Formula, Case, Theory, Remark, Initial-state O 1s binding energy relative to the average for oxygen in the defect-free film [eV], Initial-state oxygen 1s core-electron binding energy minus that of the same atom without the defect [eV]
amorphous In-Ga-Zn oxide (In:Ga:Zn = 5:1:6), "O atom (bonded to 1 In and 3 Zn; 3.14 Å from the defect) (the lower in shift of 2 such) at an O vacancy (charge 0; the missing O was bonded to 1 In, 1 Ga and 2 Zn; nearest metals Ga at 1.4 Å, Zn at 1.6 Å, Zn at 1.7 Å, In at 2.7 Å and Zn at 3.3 Å)", r²SCAN, not checked against measurements; a learned potential made the glass; with the core hole its sign may differ, 0.15, 0.03
amorphous In-Ga oxide (In:Ga = 1:2), "O atom (neighbours In at 2.05 Å (which has 6 O), In at 2.19 Å (5 O), In at 2.21 Å (6 O); 3.93 Å from the defect) at an O vacancy holding one H (charge -1; as H on metal; the missing O was bonded to 1 In and 2 Ga; nearest metals Ga at 1.7 Å, Ga at 1.9 Å, In at 2.2 Å, In at 3.2 Å and Ga at 3.5 Å)", r²SCAN, "not checked against measurements; a learned potential made the glass; the structure isn't a minimum in HSE06; metals trap two of the electrons, and in HSE06 such forms are almost never as stable as charge +1; without the cell's charged background, about 0.2 eV higher per unit of positive charge; with the core hole its sign may differ", -0.66, -0.67